Crystal & Symmetry & Case & Functional & Result \\
\hline
Ir & Fm-3m & step along [1-12] on the (110) surface, unreconstructed, one layer high, from the vicinal (13 11 -1) surface with terraces 13.3 Å wide & DFT (PBEsol) & step relaxation energy per period (unrelaxed minus relaxed) 121 meV; number of missing neighbors within 3.25 Å per step period, in excess of those of the terraces 1; repeat distance along the step 4.70 Å; ledge height 1.36 Å \\
hexagonal cobalt & P6$_3$/mmc & [1-210]-oriented step edge, as found on vicinal surfaces inclined toward (10-10), on the (10-11) face, one-layer step derived from non-reconstructed vicinal (30-32), 12.5 Å terraces capped by a narrowly spaced plane pair, second most energetically favorable edge termination at the PBEsol level, its lowest-coordination site being Co with 6 nearest neighbors & DFT (PBEsol) & step relaxation energy per period (unrelaxed minus relaxed) 93 meV; number of missing neighbors within 2.92 Å per step period, in excess of those of the terraces 2.56; repeat distance along the step 2.45 Å; ledge height 1.87 Å \\